[DFT (r2SCAN)] intermetallic Rh2Ir [No. 71]: transverse speed of sound in a polycrystal = 3.437 km/s, elastic Debye temperature = 472.3 K
[hybrid DFT (HSE06)] ZnHg3SSe2Te [No. 25]: energy of mixing from Hg4SSe2Te and Zn4SSe2Te in the Pmm2 structure = 6.317 meV/atom
[TM] beta-MnB: density of states within about 0.2 eV of the Fermi level = 0.426 states/eV per atom, spin polarisation near the Fermi level = 30.25 %, largest spin moment on one atom = 2.017 μB
[MACE-MPA-0 (machine-learned potential)] Sn6SiO8 [F-43m]: lowest optical phonon at the zone centre (negative if imaginary) = -46.70 cm⁻¹